Computed values

The etch step (*O)3SiF + HF(g) + NH3(g) → (*O)2SiF2 + *OH + NH3(g) (HF breaking the Si-O back bond, with NH3 as the proton's relay) on α-cristobalite SiO2(101) slab terminated with F at an areal density of 4.9 nm⁻² (cell area 1.63 nm²) was studied in r²SCAN+rVV10 (remark: the saddle covers only a later part of the step), where its calculated gap between the highest occupied and lowest unoccupied levels of the thin slab at the TS, including surface states equals 5.87 eV.

Within HSE06-D3(BJ)//r²SCAN+rVV10, the etch step F2(g) → F (on a further Si) + F (on the site's neighbour Si and the site's own Si), with the surface's Si-Si (the named bond) parted (the first reaction of F2 near the Si-Si back bond of (*Ge)(*Si)(*SiF)SiF; Ge in place of one of the site's Si neighbours) on silicon (100) surface in the 2×1 reconstruction with one fluorine atom at each end of every dimer (cell area 1.18 nm²) (remark: its k-points omit Γ, so the gap may be too wide) is found to have a calculated Eg of the thin slab before reaction, surface states included of 1.88 eV, a slab valence band maximum (VBM) including surface states, relative to vacuum, before reaction of -7.10 eV, a slab conduction band minimum (CBM) including surface states, relative to vacuum, before reaction of -5.21 eV and a calculated HOMO–LUMO gap of the thin slab with the reaction products adsorbed, including surface states of 1.80 eV.